MS1 run on ordered Mg0.5Zn0.5S (space group No. 156), uniaxial strain ∥ [1-100]: +3%, transverse dimensions constant finished: energy relative to the unstrained cell = 6.822 meV/atom, uniaxial stress, positive in tension = 3.199 GPa
rev-vdW-DF2 run on GaAlSrS2Se2 (space group No. 40) (remark: doubtful: it includes the strain energy of another functional's geometry) finished: formation energy = -1.29 eV per atom
evGW0@r2SCAN run on AgGaSe2 (space group P-4m2), +1.6% uniaxial strain along [110] finished: calculated smallest direct gap = 0.841 eV; vs measured: unstrained AgGaSe2 (chalcopyrite, I-42d): band gap 1.8 eV (298 K, direct)
SG4 run on GaTaHf (space group No. 129) (remark: doubtful) finished: density of states within about 0.4 eV of the Fermi level = 0.696 states/eV per atom
r²SCAN run on Al3Ni2Rh (space group No. 123) finished: volume = 12.3 Å³ per atom
HISS run on ordered AgI0.25Cl0.25Br0.5 (space group No. 82) finished: calculated band gap = 3.00 eV
MACE-MPA-0 (machine-learned potential) run on In4BAs2PSb2 (space group No. 8) (remark: without LO-TO splitting) finished: highest zone-center phonon = 446 cm⁻¹
AM05 run on Li2O (space group No. 225) finished: calculated band gap = 4.92 eV; vs measured: band gap 8.0 eV (single crystal)